Crystal & Space group & Functional & Remark & ΔE$_{mix}$ vs. R-3m CdBr$_2$ and R-3m CdCl$_2$ [meV/atom] \\
\hline
monoclinic ordered CdBr$_{0.75}$Cl$_{1.25}$ & Pm, #6 & rev-vdW-DF2 & doubtful: it includes the strain energy of another functional's geometry & 2.954 \\